Calculated properties

Formula  Symmetry  System  Method  Calculated minimum direct band gap [eV]
Hf2Zr3S7Se3  P3m1  -1.5% biaxial strain in the (0001) plane  rev-vdW-DF2  0.912